Computed values

Nb2PtSe4S2 [C2/m] by r2SCAN+rVV10 → exfoliation energy per unit area 23.6 meV Å⁻², E_exfoliation 82 meV atom⁻¹, single-layer electronic density of states at the Fermi energy 0.15 per eV per atom, single-layer band overlap 0.70 eV, work function of the layer 5.40 eV
YCu2Sn2 [P4/nmm], (1 0 0) face, YCu2Sn2 termination above YCu2Sn2 by r²SCAN → work function Φ 4.25 eV